Simulation summary

hybrid DFT (HSE06) run on Cl on O's site in amorphous In-Ga oxide (In:Ga = 1:1) (remark: a learned potential made the glass; not checked against measurements; some of its traps are shallow in r2SCAN, and may ionise in a larger cell) finished: standard deviation over sites of the transition level (+1/-1) = 0.36 eV
DD-PBE0 run on Cl on O's site in amorphous InGaZnO4 (cooled at 3 K/ps) (remark: a learned potential made the glass; not checked against measurements; some of its traps are shallow in r2SCAN, and may ionise in a larger cell) finished: standard deviation over sites of the transition level (+1/-1) = 0.11 eV
HSE06 (relaxed in HSE06) run on amorphous indium gallium zinc oxide (In:Ga:Zn = 5:1:3 in atomic ratio) with interstitial hydrogen (remark: a learned potential made the glass; not checked against measurements; the RPA puts such levels lower in energy) finished: standard deviation over sites of the transition level (+1/-1, counting only the hydride at -1) = 0.19 eV
HISS run on substitutional nitrogen impurity (N_O) in amorphous In-Ga-Zn-O of composition In:Ga:Zn = 2:3:1 (remark: a learned potential made the glass; not checked against measurements, and a related check on crystals missed; a single hole may be bound too weakly) finished: standard deviation over sites of the transition level (+1/0) = 0.59 eV, standard deviation over sites of the transition level (0/-1) = 0.29 eV, standard deviation over sites of the transition level above valence band (+1/0) = 0.53 eV, standard deviation over sites of the transition level above valence band (0/-1) = 0.35 eV
DFT (r2SCAN) run on O vacancy occupied by two H in amorphous In-Ga-Zn oxide with In:Ga:Zn = 3:2:1 (remark: a learned potential made the glass; not checked against measurements; the RPA puts such levels lower in energy) finished: standard deviation over sites of the transition level (+2/0) = 0.19 eV, standard deviation over sites of the transition level (+2/0, after any downhill hop at each charge) = 0.24 eV